- amorphous phase of In-Ga-Zn-O with 5:1:6 cation stoichiometry, Zn atom (bonded to 4 O; 3.23 Å from the defect) at an O vacancy (charge 0; the missing O was bonded to 3 In and 1 Zn; nearest metals Zn at 1.6 Å, In at 2.1 Å, In at 2.3 Å, In at 2.8 Å and In at 2.9 Å): r²SCAN (remark: such values missed their lab check; a learned potential made the glass; the sign means little, as η is near 1) quadrupole coupling C_Q of ⁶⁷Zn 17.2 MHz, field-gradient asymmetry η 0.92
- a-InGaZnO₄ obtained at a quenching rate of 270 K ps⁻¹, O atom (bonded to 4 Zn; 2.61 Å from the defect) at an O vacancy with one H 4.0 Å away (charge -1; as H on metal; the missing O was bonded to 2 In and 1 Ga; the metals nearest to the vacant site are Zn at 1.7 Å, In at 2.0 Å, In at 2.5 Å, Zn at 3.0 Å and Ga at 3.5 Å): HSE06 on r2SCAN geometries (remark: such values missed their lab check; a learned potential made the glass; it may ionize in a larger cell; metals trap two of the electrons, and in HSE06 such forms are almost never as stable as charge +1) quadrupole coupling C_Q of ¹⁷O -2.71 MHz